Relaxed structures from a DFT study of the reaction GeH3SiH3(g) → GeH2SiH3* + H* (dissociative adsorption) at facing atoms of two dimer rows (bare Si and bare Si) on clean Si(001)-2×1

They can include metastable forms, forms that only their symmetry keeps from distorting, and reference structures, such as a clean host or a free molecule. Many lattices were held, and may come from another functional. Learned potentials proposed many of the starting structures, and made any amorphous part.

A slab (1 Ge, 38 H and 113 Si atoms), relaxed in r2SCAN+rVV10 with the first 64 atoms held:
152
Lattice="15.3748 0 0 0 15.3748 0 0 0 27.5" pbc="T T F"
H 1.922 0.789 6
H 5.766 0.789 6
H 9.609 0.789 6
H 13.453 0.789 6
H 1.922 3.055 6
H 5.766 3.055 6
H 9.609 3.055 6
H 13.453 3.055 6
H 1.922 4.633 6
H 5.766 4.633 6
H 9.609 4.633 6
H 13.453 4.633 6
H 1.922 6.899 6
H 5.766 6.899 6
H 9.609 6.899 6
H 13.453 6.899 6
H 1.922 8.476 6
H 5.766 8.476 6
H 9.609 8.476 6
H 13.453 8.476 6
H 1.922 10.742 6
H 5.766 10.742 6
H 9.609 10.742 6
H 13.453 10.742 6
H 1.922 12.32 6
H 5.766 12.32 6
H 9.609 12.32 6
H 13.453 12.32 6
H 1.922 14.586 6
H 5.766 14.586 6
H 9.609 14.586 6
H 13.453 14.586 6
Si 1.922 1.922 6.968
Si 5.766 1.922 6.968
Si 9.609 1.922 6.968
Si 13.453 1.922 6.968
Si 1.922 5.766 6.968
Si 5.766 5.766 6.968
Si 9.609 5.766 6.968
Si 13.453 5.766 6.968
Si 1.922 9.609 6.968
Si 5.766 9.609 6.968
Si 9.609 9.609 6.968
Si 13.453 9.609 6.968
Si 1.922 13.453 6.968
Si 5.766 13.453 6.968
Si 9.609 13.453 6.968
Si 13.453 13.453 6.968
Si 0 1.922 8.327
Si 3.844 1.922 8.327
Si 7.687 1.922 8.327
Si 11.531 1.922 8.327
Si 0 5.766 8.327
Si 3.844 5.766 8.327
Si 7.687 5.766 8.327
Si 11.531 5.766 8.327
Si 0 9.609 8.327
Si 3.844 9.609 8.327
Si 7.687 9.609 8.327
Si 11.531 9.609 8.327
Si 0 13.453 8.327
Si 3.844 13.453 8.327
Si 7.687 13.453 8.327
Si 11.531 13.453 8.327
Si 3.859 0 9.68
Si 7.619 0.001 9.682
Si 11.546 0 9.693
Si 15.315 0.001 9.679
Si 3.89 3.84 9.674
Si 7.663 3.846 9.688
Si 11.605 3.842 9.678
Si 15.37 3.841 9.679
Si 3.845 7.689 9.682
Si 7.615 7.688 9.677
Si 11.566 7.691 9.677
Si 15.322 7.688 9.677
Si 3.892 11.532 9.68
Si 7.663 11.525 9.695
Si 11.593 11.528 9.69
Si 15.366 11.533 9.682
Si 1.895 0 10.934
Si 9.57 0.004 10.946
Si 9.649 3.828 10.931
Si 9.589 7.69 10.908
Si 1.949 3.855 10.952
Si 1.887 7.687 10.953
Si 1.946 11.519 10.955
Si 9.637 11.522 10.961
Si 5.734 0.002 11.139
Si 13.43 0.005 11.142
Si 5.771 3.835 11.123
Si 13.496 3.839 11.128
Si 5.727 7.689 11.128
Si 13.44 7.689 11.135
Si 5.776 11.533 11.137
Si 13.489 11.538 11.134
Si 9.637 5.778 12.219
Si 1.921 1.92 12.254
Si 9.602 1.924 12.285
Si 1.936 5.767 12.279
Si 1.928 9.606 12.28
Si 9.6 9.572 12.282
Si 1.915 13.456 12.256
Si 9.598 13.452 12.279
Si 5.749 1.924 12.546
Si 13.473 1.928 12.55
Si 5.685 5.757 12.513
Si 13.511 5.759 12.526
Si 5.685 9.611 12.538
Si 13.504 9.617 12.535
Si 5.744 13.456 12.545
Si 13.476 13.457 12.547
Si 7.764 5.771 13.636
Si 11.476 5.633 13.748
Si 0.127 1.826 13.802
Si 7.782 1.827 13.798
Si 3.727 2.035 13.797
Si 11.438 2.048 13.797
Si 3.693 5.736 13.817
Si 0.132 5.895 13.821
Si 0.126 9.481 13.825
Si 3.683 9.636 13.818
Si 7.721 9.582 13.764
Si 11.474 9.733 13.778
Si 3.722 13.343 13.797
Si 11.437 13.38 13.785
Si 0.123 13.554 13.808
Si 7.767 13.579 13.809
Si 2.856 0.002 14.529
Si 10.538 0.03 14.527
Si 1.013 3.864 14.524
Si 10.751 7.676 14.537
Si 1.005 11.513 14.525
Si 8.674 11.567 14.541
Si 8.611 3.848 14.671
Si 8.399 7.637 14.914
Si 3.068 7.685 15.003
Si 3.236 3.866 15.228
Si 3.227 11.51 15.222
Si 10.906 11.546 15.213
Si 0.636 0.004 15.253
Si 8.314 0.019 15.254
Si 10.933 3.867 15.266
Si 0.637 7.686 15.31
H 7.752 4.015 16.245
H 3.718 7.687 16.351
Ge 7.669 7.163 17.129
H 6.193 7.538 17.27
Si 7.838 4.826 17.579
H 9.124 4.401 18.168
H 8.475 7.887 18.21
H 6.681 4.264 18.317

A slab (1 Ge, 38 H and 113 Si atoms), relaxed in r2SCAN+rVV10 with the first 64 atoms held:
152
Lattice="15.3748 0 0 0 15.3748 0 0 0 27.5" pbc="T T F"
H 1.922 0.789 6
H 5.766 0.789 6
H 9.609 0.789 6
H 13.453 0.789 6
H 1.922 3.055 6
H 5.766 3.055 6
H 9.609 3.055 6
H 13.453 3.055 6
H 1.922 4.633 6
H 5.766 4.633 6
H 9.609 4.633 6
H 13.453 4.633 6
H 1.922 6.899 6
H 5.766 6.899 6
H 9.609 6.899 6
H 13.453 6.899 6
H 1.922 8.476 6
H 5.766 8.476 6
H 9.609 8.476 6
H 13.453 8.476 6
H 1.922 10.742 6
H 5.766 10.742 6
H 9.609 10.742 6
H 13.453 10.742 6
H 1.922 12.32 6
H 5.766 12.32 6
H 9.609 12.32 6
H 13.453 12.32 6
H 1.922 14.586 6
H 5.766 14.586 6
H 9.609 14.586 6
H 13.453 14.586 6
Si 1.922 1.922 6.968
Si 5.766 1.922 6.968
Si 9.609 1.922 6.968
Si 13.453 1.922 6.968
Si 1.922 5.766 6.968
Si 5.766 5.766 6.968
Si 9.609 5.766 6.968
Si 13.453 5.766 6.968
Si 1.922 9.609 6.968
Si 5.766 9.609 6.968
Si 9.609 9.609 6.968
Si 13.453 9.609 6.968
Si 1.922 13.453 6.968
Si 5.766 13.453 6.968
Si 9.609 13.453 6.968
Si 13.453 13.453 6.968
Si 0 1.922 8.327
Si 3.844 1.922 8.327
Si 7.687 1.922 8.327
Si 11.531 1.922 8.327
Si 0 5.766 8.327
Si 3.844 5.766 8.327
Si 7.687 5.766 8.327
Si 11.531 5.766 8.327
Si 0 9.609 8.327
Si 3.844 9.609 8.327
Si 7.687 9.609 8.327
Si 11.531 9.609 8.327
Si 0 13.453 8.327
Si 3.844 13.453 8.327
Si 7.687 13.453 8.327
Si 11.531 13.453 8.327
Si 3.86 0 9.683
Si 7.623 0 9.679
Si 11.549 0 9.684
Si 15.313 0 9.681
Si 3.905 3.844 9.683
Si 7.672 3.844 9.684
Si 11.598 3.844 9.681
Si 15.361 3.843 9.685
Si 3.857 7.687 9.683
Si 7.622 7.687 9.678
Si 11.547 7.687 9.684
Si 15.308 7.687 9.678
Si 3.904 11.531 9.682
Si 7.671 11.531 9.684
Si 11.596 11.531 9.681
Si 15.356 11.534 9.681
Si 1.893 0.002 10.94
Si 9.578 0.001 10.935
Si 1.952 3.847 10.945
Si 9.643 3.845 10.936
Si 1.886 7.687 10.934
Si 9.576 7.685 10.935
Si 1.946 11.535 10.936
Si 9.641 11.529 10.938
Si 5.737 0.001 11.137
Si 13.426 0.001 11.139
Si 5.794 3.844 11.138
Si 13.485 3.845 11.14
Si 5.737 7.686 11.134
Si 13.424 7.686 11.138
Si 5.793 11.53 11.138
Si 13.482 11.53 11.139
Si 1.915 9.614 12.248
Si 1.925 1.921 12.266
Si 9.611 1.922 12.26
Si 1.923 5.77 12.265
Si 9.612 5.766 12.264
Si 9.609 9.606 12.262
Si 1.924 13.454 12.265
Si 9.612 13.453 12.26
Si 5.766 1.921 12.545
Si 13.459 1.922 12.547
Si 5.764 5.767 12.544
Si 13.466 5.766 12.548
Si 5.763 9.605 12.541
Si 13.462 9.608 12.545
Si 5.768 13.453 12.542
Si 13.457 13.453 12.545
Si 0.112 1.819 13.801
Si 7.795 1.814 13.793
Si 3.741 2.03 13.801
Si 11.427 2.025 13.795
Si 3.728 5.674 13.777
Si 11.434 5.656 13.794
Si 0.115 5.888 13.808
Si 7.792 5.871 13.795
Si 0.113 9.486 13.799
Si 7.791 9.499 13.796
Si 3.715 9.695 13.752
Si 11.43 9.712 13.792
Si 3.744 13.349 13.796
Si 11.428 13.348 13.797
Si 0.109 13.558 13.8
Si 7.795 13.561 13.794
Si 2.856 0.001 14.535
Si 10.537 -0.001 14.529
Si 8.679 3.842 14.526
Si 0.996 3.856 14.522
Si 10.552 7.683 14.528
Si 0.986 11.52 14.515
Si 8.675 11.529 14.524
Si 2.934 7.688 14.695
Si 3.22 3.859 15.237
Si 3.217 11.513 15.216
Si 10.899 11.528 15.246
Si 0.631 0 15.257
Si 8.312 0 15.255
Si 10.903 3.842 15.251
Si 0.608 7.69 15.305
Si 8.326 7.684 15.251
H 3.642 7.59 16.278
H 5.577 9.135 16.407
Ge 4.579 8.425 17.312
H 1.78 9.808 17.92
H 5.247 7.24 18.008
Si 3.084 9.731 18.612
H 3.691 11.065 18.806
H 2.932 9.035 19.914

A slab (1 Ge, 38 H and 113 Si atoms), relaxed in r2SCAN+rVV10 with the first 64 atoms held:
152
Lattice="15.3748 0 0 0 15.3748 0 0 0 27.5" pbc="T T F"
H 1.922 0.789 6
H 5.766 0.789 6
H 9.609 0.789 6
H 13.453 0.789 6
H 1.922 3.055 6
H 5.766 3.055 6
H 9.609 3.055 6
H 13.453 3.055 6
H 1.922 4.633 6
H 5.766 4.633 6
H 9.609 4.633 6
H 13.453 4.633 6
H 1.922 6.899 6
H 5.766 6.899 6
H 9.609 6.899 6
H 13.453 6.899 6
H 1.922 8.476 6
H 5.766 8.476 6
H 9.609 8.476 6
H 13.453 8.476 6
H 1.922 10.742 6
H 5.766 10.742 6
H 9.609 10.742 6
H 13.453 10.742 6
H 1.922 12.32 6
H 5.766 12.32 6
H 9.609 12.32 6
H 13.453 12.32 6
H 1.922 14.586 6
H 5.766 14.586 6
H 9.609 14.586 6
H 13.453 14.586 6
Si 1.922 1.922 6.968
Si 5.766 1.922 6.968
Si 9.609 1.922 6.968
Si 13.453 1.922 6.968
Si 1.922 5.766 6.968
Si 5.766 5.766 6.968
Si 9.609 5.766 6.968
Si 13.453 5.766 6.968
Si 1.922 9.609 6.968
Si 5.766 9.609 6.968
Si 9.609 9.609 6.968
Si 13.453 9.609 6.968
Si 1.922 13.453 6.968
Si 5.766 13.453 6.968
Si 9.609 13.453 6.968
Si 13.453 13.453 6.968
Si 0 1.922 8.327
Si 3.844 1.922 8.327
Si 7.687 1.922 8.327
Si 11.531 1.922 8.327
Si 0 5.766 8.327
Si 3.844 5.766 8.327
Si 7.687 5.766 8.327
Si 11.531 5.766 8.327
Si 0 9.609 8.327
Si 3.844 9.609 8.327
Si 7.687 9.609 8.327
Si 11.531 9.609 8.327
Si 0 13.453 8.327
Si 3.844 13.453 8.327
Si 7.687 13.453 8.327
Si 11.531 13.453 8.327
Si 3.859 0 9.683
Si 7.623 0 9.679
Si 11.549 0 9.684
Si 15.313 0 9.682
Si 3.906 3.844 9.682
Si 7.673 3.844 9.684
Si 11.598 3.844 9.681
Si 15.359 3.842 9.684
Si 3.857 7.688 9.683
Si 7.622 7.687 9.678
Si 11.547 7.687 9.685
Si 15.309 7.687 9.679
Si 3.904 11.53 9.682
Si 7.671 11.531 9.684
Si 11.597 11.531 9.682
Si 15.357 11.532 9.683
Si 1.893 0.001 10.94
Si 9.578 0 10.934
Si 1.951 3.845 10.941
Si 9.643 3.845 10.938
Si 1.887 7.689 10.935
Si 9.576 7.687 10.935
Si 1.948 11.531 10.938
Si 9.642 11.53 10.938
Si 5.737 0.001 11.135
Si 13.427 0 11.141
Si 5.795 3.844 11.136
Si 13.484 3.844 11.14
Si 5.737 7.687 11.134
Si 13.425 7.687 11.14
Si 5.793 11.529 11.137
Si 13.483 11.529 11.141
Si 1.925 1.922 12.266
Si 9.611 1.921 12.26
Si 1.922 5.767 12.258
Si 9.611 5.767 12.264
Si 1.92 9.613 12.256
Si 9.609 9.607 12.263
Si 1.924 13.453 12.263
Si 9.611 13.454 12.261
Si 5.766 1.922 12.542
Si 13.459 1.921 12.549
Si 5.766 5.767 12.54
Si 13.463 5.766 12.547
Si 5.762 9.605 12.543
Si 13.463 9.606 12.55
Si 5.768 13.453 12.538
Si 13.457 13.452 12.547
Si 0.113 1.819 13.802
Si 7.793 1.814 13.792
Si 3.744 2.033 13.799
Si 11.426 2.026 13.795
Si 3.727 5.67 13.767
Si 11.431 5.659 13.796
Si 0.116 5.882 13.8
Si 7.791 5.872 13.796
Si 0.114 9.484 13.807
Si 7.79 9.499 13.796
Si 3.72 9.698 13.765
Si 11.428 9.714 13.796
Si 3.746 13.349 13.792
Si 11.426 13.349 13.797
Si 0.111 13.552 13.799
Si 7.792 13.56 13.792
Si 2.867 0.002 14.533
Si 10.534 0 14.528
Si 8.676 3.843 14.525
Si 0.999 3.854 14.522
Si 10.547 7.686 14.532
Si 0.992 11.518 14.52
Si 8.672 11.53 14.524
Si 2.938 7.683 14.692
Si 10.899 3.843 15.249
Si 3.224 3.862 15.235
Si 3.223 11.521 15.225
Si 10.895 11.531 15.248
Si 0.643 15.372 15.246
Si 8.308 0 15.253
Si 0.614 7.679 15.299
Si 8.319 7.685 15.255
H 3.694 7.49 16.239
H 5.464 9.16 16.648
Ge 4.399 8.378 17.404
H 1.53 9.773 17.582
H 5.03 7.224 18.181
Si 2.661 9.559 18.508
H 3.225 10.839 18.991
H 2.24 8.712 19.649

A slab (1 Ge, 41 H and 113 Si atoms, net moment 1 μB), relaxed in r2SCAN+rVV10 with the first 64 atoms held:
155
Lattice="15.3748 0 0 0 15.3748 0 0 0 27.5" pbc="T T F"
H 1.922 0.789 6
H 5.766 0.789 6
H 9.609 0.789 6
H 13.453 0.789 6
H 1.922 3.055 6
H 5.766 3.055 6
H 9.609 3.055 6
H 13.453 3.055 6
H 1.922 4.633 6
H 5.766 4.633 6
H 9.609 4.633 6
H 13.453 4.633 6
H 1.922 6.899 6
H 5.766 6.899 6
H 9.609 6.899 6
H 13.453 6.899 6
H 1.922 8.476 6
H 5.766 8.476 6
H 9.609 8.476 6
H 13.453 8.476 6
H 1.922 10.742 6
H 5.766 10.742 6
H 9.609 10.742 6
H 13.453 10.742 6
H 1.922 12.32 6
H 5.766 12.32 6
H 9.609 12.32 6
H 13.453 12.32 6
H 1.922 14.586 6
H 5.766 14.586 6
H 9.609 14.586 6
H 13.453 14.586 6
Si 1.922 1.922 6.968
Si 5.766 1.922 6.968
Si 9.609 1.922 6.968
Si 13.453 1.922 6.968
Si 1.922 5.766 6.968
Si 5.766 5.766 6.968
Si 9.609 5.766 6.968
Si 13.453 5.766 6.968
Si 1.922 9.609 6.968
Si 5.766 9.609 6.968
Si 9.609 9.609 6.968
Si 13.453 9.609 6.968
Si 1.922 13.453 6.968
Si 5.766 13.453 6.968
Si 9.609 13.453 6.968
Si 13.453 13.453 6.968
Si 0 1.922 8.327
Si 3.844 1.922 8.327
Si 7.687 1.922 8.327
Si 11.531 1.922 8.327
Si 0 5.766 8.327
Si 3.844 5.766 8.327
Si 7.687 5.766 8.327
Si 11.531 5.766 8.327
Si 0 9.609 8.327
Si 3.844 9.609 8.327
Si 7.687 9.609 8.327
Si 11.531 9.609 8.327
Si 0 13.453 8.327
Si 3.844 13.453 8.327
Si 7.687 13.453 8.327
Si 11.531 13.453 8.327
Si 3.86 -0.001 9.689
Si 7.638 0.003 9.694
Si 11.541 0.003 9.696
Si 3.891 3.841 9.678
Si 7.661 3.843 9.676
Si 11.583 3.839 9.676
Si 15.357 3.841 9.683
Si 3.872 7.69 9.669
Si 7.639 7.686 9.676
Si 11.567 7.688 9.668
Si 15.329 7.689 9.668
Si 3.896 11.531 9.687
Si 7.669 11.531 9.692
Si 11.567 11.531 9.695
Si 15.347 11.533 9.691
Si 15.314 15.373 9.679
Si 9.625 3.828 10.932
Si 1.908 7.691 10.92
Si 9.606 7.694 10.918
Si 1.889 15.371 10.944
Si 9.582 0.003 10.983
Si 1.942 3.847 10.951
Si 1.939 11.53 10.953
Si 9.617 11.536 10.984
Si 5.779 3.829 11.12
Si 13.473 3.828 11.125
Si 5.748 7.698 11.12
Si 13.449 7.698 11.115
Si 5.788 11.54 11.14
Si 13.463 11.543 11.143
Si 5.742 15.365 11.142
Si 13.433 15.363 11.137
Si 1.961 5.781 12.246
Si 9.658 5.763 12.202
Si 1.925 1.919 12.271
Si 9.616 1.945 12.297
Si 1.951 9.598 12.252
Si 9.628 9.586 12.267
Si 1.922 13.454 12.282
Si 9.621 13.456 12.319
Si 5.768 1.916 12.541
Si 13.468 1.909 12.539
Si 5.728 5.763 12.495
Si 13.471 5.765 12.496
Si 5.746 9.613 12.536
Si 13.433 9.611 12.529
Si 5.784 13.451 12.564
Si 13.438 13.458 12.57
Si 7.8 5.804 13.634
Si 0.119 5.801 13.741
Si 11.448 5.774 13.728
Si 0.103 9.572 13.742
Si 0.111 1.798 13.812
Si 7.785 1.77 13.808
Si 11.442 1.884 13.776
Si 3.746 2.011 13.794
Si 3.727 5.714 13.787
Si 7.784 9.58 13.763
Si 3.72 9.664 13.789
Si 11.408 9.662 13.788
Si 3.749 13.351 13.803
Si 11.415 13.416 13.83
Si 0.099 13.57 13.813
Si 7.798 13.591 13.843
Si 1.04 3.806 14.525
Si 1.029 11.563 14.528
Si 8.712 11.575 14.547
Si 2.861 15.368 14.55
Si 8.485 3.827 14.652
Si 10.866 3.846 14.936
Si 8.461 7.646 14.941
Si 10.687 15.364 14.918
Si 0.785 7.688 14.987
Si 3.185 7.688 14.962
Si 10.861 7.688 14.956
Si 3.259 3.857 15.213
Si 3.242 11.512 15.221
Si 10.928 11.52 15.177
Si 8.312 0.014 15.319
Si 0.632 15.371 15.274
H 7.816 4.019 16.297
H 11.24 3.886 16.379
H 11.349 7.638 16.367
H 0.219 7.68 16.367
H 3.672 7.686 16.374
Ge 7.558 7.185 17.091
H 6.05 7.439 17.143
Si 7.866 4.881 17.616
H 9.192 4.545 18.178
H 8.225 7.96 18.23
H 6.778 4.25 18.4

A slab (1 Ge, 38 H and 113 Si atoms), relaxed in r2SCAN+rVV10 with the first 64 atoms held:
152
Lattice="15.3748 0 0 0 15.3748 0 0 0 27.5" pbc="T T F"
H 1.922 0.789 6
H 5.766 0.789 6
H 9.609 0.789 6
H 13.453 0.789 6
H 1.922 3.055 6
H 5.766 3.055 6
H 9.609 3.055 6
H 13.453 3.055 6
H 1.922 4.633 6
H 5.766 4.633 6
H 9.609 4.633 6
H 13.453 4.633 6
H 1.922 6.899 6
H 5.766 6.899 6
H 9.609 6.899 6
H 13.453 6.899 6
H 1.922 8.476 6
H 5.766 8.476 6
H 9.609 8.476 6
H 13.453 8.476 6
H 1.922 10.742 6
H 5.766 10.742 6
H 9.609 10.742 6
H 13.453 10.742 6
H 1.922 12.32 6
H 5.766 12.32 6
H 9.609 12.32 6
H 13.453 12.32 6
H 1.922 14.586 6
H 5.766 14.586 6
H 9.609 14.586 6
H 13.453 14.586 6
Si 1.922 1.922 6.968
Si 5.766 1.922 6.968
Si 9.609 1.922 6.968
Si 13.453 1.922 6.968
Si 1.922 5.766 6.968
Si 5.766 5.766 6.968
Si 9.609 5.766 6.968
Si 13.453 5.766 6.968
Si 1.922 9.609 6.968
Si 5.766 9.609 6.968
Si 9.609 9.609 6.968
Si 13.453 9.609 6.968
Si 1.922 13.453 6.968
Si 5.766 13.453 6.968
Si 9.609 13.453 6.968
Si 13.453 13.453 6.968
Si 0 1.922 8.327
Si 3.844 1.922 8.327
Si 7.687 1.922 8.327
Si 11.531 1.922 8.327
Si 0 5.766 8.327
Si 3.844 5.766 8.327
Si 7.687 5.766 8.327
Si 11.531 5.766 8.327
Si 0 9.609 8.327
Si 3.844 9.609 8.327
Si 7.687 9.609 8.327
Si 11.531 9.609 8.327
Si 0 13.453 8.327
Si 3.844 13.453 8.327
Si 7.687 13.453 8.327
Si 11.531 13.453 8.327
Si 3.863 0.001 9.688
Si 7.629 0.002 9.685
Si 11.541 0.002 9.691
Si 15.309 0.001 9.681
Si 3.897 3.841 9.677
Si 7.671 3.839 9.68
Si 11.59 3.839 9.676
Si 15.361 3.842 9.683
Si 3.868 7.689 9.68
Si 7.639 7.687 9.681
Si 11.561 7.691 9.674
Si 15.321 7.688 9.678
Si 3.897 11.531 9.683
Si 7.666 11.531 9.684
Si 11.573 11.53 9.689
Si 15.355 11.532 9.686
Si 1.889 0.001 10.936
Si 9.637 3.825 10.935
Si 1.9 7.688 10.935
Si 9.603 7.687 10.932
Si 9.575 0.006 10.959
Si 1.949 3.849 10.95
Si 1.943 11.527 10.951
Si 9.618 11.52 10.964
Si 5.744 0.003 11.145
Si 13.424 0.005 11.142
Si 5.786 3.832 11.12
Si 13.48 3.835 11.125
Si 5.75 7.689 11.131
Si 13.437 7.688 11.13
Si 5.788 11.536 11.134
Si 13.47 11.54 11.131
Si 9.673 5.759 12.219
Si 1.924 1.92 12.266
Si 9.611 1.924 12.294
Si 1.963 5.777 12.266
Si 1.955 9.599 12.265
Si 9.63 9.586 12.283
Si 1.92 13.457 12.267
Si 9.604 13.451 12.273
Si 5.749 5.751 12.512
Si 13.436 5.756 12.518
Si 5.748 9.616 12.538
Si 13.43 9.617 12.528
Si 5.77 13.454 12.549
Si 13.452 13.458 12.545
Si 5.776 1.927 12.554
Si 13.449 1.927 12.55
Si 0.093 5.795 13.748
Si 7.824 5.775 13.654
Si 0.107 1.81 13.803
Si 7.804 1.835 13.818
Si 3.745 2.024 13.796
Si 11.434 2.061 13.824
Si 3.741 5.708 13.794
Si 11.426 5.674 13.775
Si 0.089 9.579 13.751
Si 7.777 9.567 13.78
Si 3.729 9.671 13.795
Si 11.419 9.681 13.803
Si 3.74 13.355 13.796
Si 11.422 13.376 13.79
Si 0.104 13.572 13.804
Si 7.791 13.576 13.815
Si 2.855 0.003 14.534
Si 10.546 0.035 14.526
Si 1.035 3.815 14.534
Si 1.027 11.564 14.53
Si 8.71 11.567 14.541
Si 8.661 3.846 14.686
Si 8.48 7.632 14.944
Si 0.809 7.686 14.926
Si 10.864 7.667 14.873
Si 3.204 7.688 14.962
Si 3.255 3.859 15.225
Si 3.242 11.52 15.223
Si 10.924 11.539 15.213
Si 0.629 0.003 15.261
Si 8.325 0.017 15.257
Si 10.972 3.882 15.292
H 7.773 3.996 16.258
H 3.672 7.69 16.379
Ge 7.564 7.157 17.087
H 6.06 7.444 17.12
Si 7.793 4.835 17.576
H 9.068 4.451 18.218
H 8.227 7.909 18.244
H 6.631 4.25 18.289
